First-principles data

the gas-phase dissociative ionization e⁻ + MgH(NiPr2) → Mg(NiPr2) + H⁺ + 2 e⁻; r²SCAN-D4//ωB97X-D3(BJ) (remark: not checked against measurements); 0 K thermochemical limit for the reaction: 16.49 eV
amorphous In-Ga-Zn oxide (In:Ga:Zn = 1:1:2), O atom (bonded to 2 Ga and 1 Zn at 1.82 to 1.98 Å), defect-free, quenched sample 8; r²SCAN with semicore states (remark: such values missed their lab check; a learned potential made the glass); C_Q (e²qQ/h) of ¹⁷O: 5.85 MHz
a Si dangling bond (backed by three N) with added H near the interface of Si3N4 on the polar faces of GaN, 1.0 Å into the amorphous Si3N4 from interface 2, the N face, (000-1), of GaN against Si3N4; DFT-r2SCAN (remark: one site in one model; a lower structure may be missing; not checked against measurements); H binding energy (positive if bound) relative to interstitial H 1.8 Å into amorphous Si3N4, Fermi level at the CBM of GaN: 1.10 eV
aqueous oxidation of the Ge-Si bond of Ge(OH)-Si at a corner of a ten-atom cage cut from silicon and capped with H, as on a (111) face, with Si elsewhere (a cluster model of SiGe) by HO2⁻, stepwise oxidation mechanism, 3 additional explicit waters, etchant concentration 1 mol/L; LC-ωPBE-D3(BJ)/SMD//B3LYP-D4 (remark: this method missed its lab check); free energy of the pre-reaction complex with respect to the isolated reactants at 25 °C: 6.4 kJ mol⁻¹; ΔG of TS1 for Si-O bond formation at 25 °C with respect to the separate reactants: 32.3 kJ mol⁻¹; Gibbs energy of the uncleaved intermediate referenced to infinitely separated reactants at 25 °C: 9.0 kJ mol⁻¹; Gibbs energy of the second transition state relative to the separated reactants (Ge-O forms, Ge-Si breaks and O-O breaks, 25 °C): 62.1 kJ/mol; Gibbs free energy change from the separated reactants to the product complex at 25 °C: -408.2 kJ mol⁻¹